Calculated properties

## tetragonal ZrPd3In2 in No. 123
DFT (r2SCAN) results
In 5p orbital occupancy per atom: 2.1
centre of gravity of the occupied In 5p states with respect to the Fermi energy: -3.51 eV